When a (0001)-oriented surface of trigonal FeAl2F9 (iron aluminum fluoride) in P-3m1, trigonal (half a layer of F termination above Al) is calculated with r2SCAN+U, the atom-projected moment m of the Fe atoms closest to the surface is 4.02 Bohr magnetons.

We ran r²SCAN on hexagonal intermetallic Y2In (10-10) in P6_3/mmc, hexagonal (YIn termination above 2 Y) and found that its atom-projected moment m of the Y atoms closest to the surface is 0.02 Bohr magnetons.